Calculated properties

With MACE-MPA-0+D3(BJ) (machine-learned potential), we obtain for Li2VNbO6 (space group #148) a lowest optical phonon frequency at Γ (imaginary shown as negative) of -209.3 1/cm.

With PBE+D3(BJ), we obtain for alpha-mercury diiodide a lowest optical phonon frequency at Γ (imaginary shown as negative) of 14.17 1/cm.

With MACE-MPA-0 (machine-learned potential), we obtain for InAlSb2 (space group #115) ((001) plane strained biaxially by -2.25%) a lowest optical phonon frequency at Γ (imaginary shown as negative) of 51.65 1/cm.

With GGA-PBEsol, we obtain for LiScS2 (space group R-3m) (-3% biaxial strain in the (0001) plane, other dimensions held) a lowest optical phonon frequency at Γ (imaginary shown as negative) of 215.3 1/cm and an average high-frequency dielectric constant of 7.614.

Calculations on ZrPtSi (space group #216) with MACE-MPA-0 (machine-learned potential) yield a lowest optical phonon frequency at Γ (imaginary shown as negative) of 217.0 1/cm.

With r²SCAN, we obtain for a nanosheet of chromium oxide bromide (in the CrOCl lattice) a lowest optical phonon frequency at Γ (imaginary shown as negative) of 57.29 1/cm.

With MACE-MPA-0 (machine-learned potential), we obtain for scheelite-type NaO4I a lowest optical phonon frequency at Γ (imaginary shown as negative) of 77.96 1/cm.

With SevenNet-0+D3(BJ) (machine-learned potential), we obtain for Bi2GaInO6 (space group #187) a lowest optical phonon frequency at Γ (imaginary shown as negative) of 48.01 1/cm.

With GGA-PBEsol, we obtain for Cs3Cl2Br (space group Immm) (-2.4% uniaxial strain along [100]) a lowest optical phonon frequency at Γ (imaginary shown as negative) of 40.20 1/cm, an average high-frequency dielectric constant of 2.566 and a mean long-wavelength refractive index of 1.602.

Calculations on Ba2BiVO6 (space group #87) with PET-OMat-S (machine-learned potential) yield a lowest optical phonon frequency at Γ (imaginary shown as negative) of -117.3 1/cm.

Calculations on a sheet of Hg2PBr with GGA-PBEsol yield a lowest optical phonon frequency at Γ (imaginary shown as negative) of 20.33 1/cm.

With PET-OMat-S (machine-learned potential), we obtain for HfTi6N7 (space group I4/mmm) a lowest optical phonon frequency at Γ (imaginary shown as negative) of 84.77 1/cm.